Computed values

the nickel platinum telluride Ni₃PtTe₈ (space group C2/m) was studied in DFT-HSE06, where its theoretical band gap equals 0.00 eV.
Within DFT-HSE06, the cerium copper fluoride CeCuF₅ (space group C2/c) is found to have a theoretical band gap of 0.99 eV.
WCl4 (space group P-1) was studied in DFT-HSE06, where its theoretical band gap equals 1.16 eV.
Within DFT-HSE06, the barium gadolinium niobium oxide Ba₂GdNbO₆ (space group Fm3̄m) is found to have a theoretical band gap of 4.43 eV.
the Ba-In compound Ba₃In₂ (space group P4₃2₁2) was studied in DFT-r2SCAN, where its theoretical band gap equals 0.00 eV.
the Nb-Fe-Ni compound NbFeNi₂ (space group I4/mmm) was studied in DFT-r2SCAN, where its theoretical band gap equals 0.00 eV.
Cd₂At₃Br (space group Pmm2) was studied in DFT-HSE06, where its theoretical band gap equals 2.00 eV.
Within DFT-HSE06, CaV₄O₄(PO₄)₄ (space group P1̄) is found to have a theoretical band gap of 1.52 eV.
Within DFT-r2SCAN, the Ca-Ag-Ga compound Ca₆Ag₅Ga (space group Cmmm) is found to have a theoretical band gap of 0.00 eV.
the rubidium lanthanum niobium oxide RbLa₂NbO₆ (space group C2/m) was studied in DFT-HSE06, where its theoretical band gap equals 5.27 eV.
the silver titanium telluride AgTi₂Te₄ (space group P1̄) was studied in DFT-HSE06, where its theoretical band gap equals 0.10 eV.
parafransoletite (Ca₃Be₂(HPO₄)₂(PO₄)₂·4H₂O) was studied in DFT-r2SCAN, where its theoretical band gap equals 6.14 eV.
Within DFT-HSE06, the sodium gallium chromium oxide Na₃GaCr₃O₈ (space group R3̄m) is found to have a theoretical band gap of 0.83 eV.
Within DFT-HSE06, the thallium bismuth sulfide Tl₄Bi₂S₅ (space group Pnma) is found to have a theoretical band gap of 1.35 eV.
the tantalum nitride Ta₅N₆ (space group P6₃/mcm) was studied in DFT-HSE06, where its theoretical band gap equals 0.00 eV.
Within DFT-HSE06, CuFeCr₄Se₄S₄ (space group F4̄3m) is found to have a theoretical band gap of 0.91 eV.
Within DFT-HSE06, the calcium bismuth iron oxide CaBiFe₂O₆ (space group I4mm) is found to have a theoretical band gap of 0.00 eV.
Within DFT-HSE06, the potassium lead uranium bromide K₂PbUBr₈ (space group P2/m) is found to have a theoretical band gap of 2.55 eV.
Within r2SCAN+rVV10, the sodium thallium uranium telluride NaTl₃U₂Te₆ (space group C2/m) is found to have a theoretical band gap of 0.00 eV.
the Ca-Ag-Au-Sn compound CaAgAuSn (space group F4̄3m) was studied in DFT-HSE06, where its theoretical band gap equals 0.00 eV.
the hafnium tantalum nitride HfTaN (space group C2/m) was studied in DFT-HSE06, where its theoretical band gap equals 0.00 eV.
BaMnP₂Se₈ (space group P3̄) was studied in DFT-HSE06, where its theoretical band gap equals 0.00 eV.
the bismuth ruthenium selenide BiRuSe (space group P2₁/c) was studied in DFT-r2SCAN, where its theoretical band gap equals 0.50 eV.
the strontium uranium tantalum oxide SrUTaO₆ (space group P3̄1c) was studied in DFT-HSE06, where its theoretical band gap equals 3.63 eV.